r²SCAN+rVV10 run on BaSb2As in C2/m, monoclinic finished: reflectance (450 nm) = 45 %, reflectance (550 nm) = 43 %, reflectance (633 nm) = 42 %, reflectance (650 nm) = 42 %
DFT (r2SCAN) run on Fe5Zn4 in I4/mmm, tetragonal finished: reflectance (450 nm) = 52 %, reflectance (550 nm) = 56 %, reflectance (633 nm) = 62 %, reflectance (650 nm) = 63 %
r²SCAN+rVV10 run on BaAu2Bi2 in I4/mmm finished: reflectance (450 nm) = 42 %, reflectance (550 nm) = 43 %, reflectance (633 nm) = 54 %, reflectance (650 nm) = 56 %
DFT (r2SCAN) run on SrMgCu in C2/m, monoclinic finished: reflectance (450 nm) = 58 %, reflectance (550 nm) = 63 %, reflectance (633 nm) = 68 %, reflectance (650 nm) = 68 %